Calculations on interstitial O near the interface of amorphous Al2O3 on amorphous InGaZnO4 (4.4 Å into the amorphous InGaZnO4 from interface 1, bonded to 2 O at charge +2, bonded to 2 Ga + 1 Zn at charge -2) with TASK (remark: one site in one model; a metastable level in HSE06; the glass itself may hold the carrier; includes a wider rearrangement of the stack; the defect moves or rebonds away from this site; not converged with the cell's size; the same calculation in HSE06 missed its lab check) yield a transition level above valence band of amorphous InGaZnO4 (-1/-2) of 0.68 eV.